Within DFT-HSE06, N on O's site next to N on O's site in wurtzite ZnO (P63mc) (charge -1, spin 1/2, about Cs symmetry, nucleus: Zn with 1 N at 1.94 Å and 3 O at 1.99 to 2.02 Å, 1.94 Å from the atom with the most spin, mean of 2 alike) is found to have a CQ(⁶⁷Zn) of -16.7 MHz, an EFG asymmetry parameter η of 0.47, a spin density integrated over the atom's Voronoi cell of 0.019 electrons, a PAW-sphere s spin population of the atom of 0.001 electrons, a p-orbital spin population in the atom's PAW sphere of 0.006 electrons and an integrated d spin density inside the atomic PAW sphere of 0.013 electrons.